Simulation summary

Within HSE, InS [P3m1] is found to have a calculated VBM–CBM gap of 0.98 eV. In the lab, InS (β, orthorhombic, Pnnm) shows a band gap of 2.07 eV (indirect).
Within HSE, CdAlBiTe [Pmn21] is found to have a calculated VBM–CBM gap of 0.76 eV.
monoclinic GeSc₄Te₄ [C2/m, monoclinic] was studied in r²SCAN+D4, where its calculated VBM–CBM gap equals 0.00 eV.
tetragonal Ba₄Hf₃O₁₂Ti [P4/mmm, tetragonal] was studied in G0W0 with spin-orbit coupling, where its calculated VBM–CBM gap equals 3.60 eV.
Within r²SCAN, rhombohedral Cd₁₇Tl₂ [R3̄m, rhombohedral] is found to have a calculated VBM–CBM gap of 0.00 eV.
Within HSE, rhombohedral AlB₂O₆Sc [R3̄, rhombohedral] is found to have a calculated VBM–CBM gap of 6.46 eV.
Within HSE, EuAl2S4 [Fddd] is found to have a calculated VBM–CBM gap of 2.94 eV.
orthorhombic BiCuS [Pnma, orthorhombic] was studied in HSE (remark: without spin-orbit coupling), where its calculated VBM–CBM gap equals 0.41 eV.
Within HSE, monoclinic O₆Sr₃U [P2₁/c, monoclinic] is found to have a calculated VBM–CBM gap of 4.13 eV.
triclinic As₂LiNaS₄ [P1, triclinic] was studied in TASK, where its calculated VBM–CBM gap equals 1.88 eV.
scheelite-type GeO₄Zr was studied in DD-r²SCANH with spin-orbit coupling, where its calculated VBM–CBM gap equals 6.68 eV.
Within r²SCAN, monoclinic AgAlCdTe₃ [Cm, monoclinic] is found to have a calculated VBM–CBM gap of 0.90 eV.
Ba2InNbO6 [Fm-3m] was studied in DD-r²SCANH with spin-orbit coupling, where its calculated VBM–CBM gap equals 5.95 eV.
monoclinic Ag₂CdSSe₃Si [Cm, monoclinic] was studied in an optimally tuned hybrid with spin-orbit coupling, where its calculated VBM–CBM gap equals 1.95 eV.
Within r²SCAN+rVV10, monoclinic BiCdP [C2, monoclinic] is found to have a calculated VBM–CBM gap of 0.00 eV.
Within HSE, spinel MgSc₂Te₄ is found to have a calculated VBM–CBM gap of 1.13 eV.
rhombohedral HgSSeZn [R3m, rhombohedral] was studied in r²SCAN, where its calculated VBM–CBM gap equals 0.22 eV.
KO3 [I4/mcm] was studied in r²SCAN+U, where its calculated VBM–CBM gap equals 1.73 eV.
Within HSE, orthorhombic BaCd₂O₃ [Immm, orthorhombic] is found to have a calculated VBM–CBM gap of 1.59 eV.
Within r²SCAN+rVV10, tetragonal Ba₃BiSn₄ [I4/mcm, tetragonal] is found to have a calculated VBM–CBM gap of 0.00 eV.
Within HSEsol, monoclinic Cs₃Er₅P₆S₂₄ [Cc, monoclinic] (remark: 4f levels left out) is found to have a calculated VBM–CBM gap of 3.26 eV.
Within HSE, orthorhombic MnS₄Y₂ [Cmc2₁, orthorhombic] is found to have a calculated VBM–CBM gap of 2.11 eV.
rhombohedral Bi₂MgTe₄ [R3̄m, rhombohedral] was studied in HSE, where its calculated VBM–CBM gap equals 0.99 eV.
Within DD-r²SCANH with spin-orbit coupling, monoclinic Ga₂HgSe₃ [P2₁/m, monoclinic] is found to have a calculated VBM–CBM gap of 2.48 eV.
Within HSE, orthorhombic MgO₃Se [Pnma, orthorhombic] is found to have a calculated VBM–CBM gap of 5.61 eV.
Within HSE, rhombohedral CrGaO₃ [R3̄, rhombohedral] is found to have a calculated VBM–CBM gap of 5.08 eV.
cubic CdTe was studied in B3LYP, where its calculated VBM–CBM gap equals 1.48 eV. When it is measured, the band gap is 1.45 eV (298 K).
Within r²SCAN, polar orthorhombic HfO₂ [Pca2₁, orthorhombic] is found to have a calculated VBM–CBM gap of 4.94 eV. In experiments on HfO2 (phase not stated), the band gap is 5.8 eV.
Within r²SCAN, hexagonal C₂GeV₃ [P6₃/mmc, hexagonal] is found to have a calculated VBM–CBM gap of 0.00 eV.
AgCd2AlSe4 [I-42m] was studied in HSE, where its calculated VBM–CBM gap equals 1.86 eV.
rhombohedral InS₃Sc [R3c, rhombohedral] was studied in DD-r²SCANH with spin-orbit coupling, where its calculated VBM–CBM gap equals 2.92 eV.
cubic Rb₂S₃Sn₂ [I2₁3, cubic] was studied in HSE, where its calculated VBM–CBM gap equals 1.61 eV.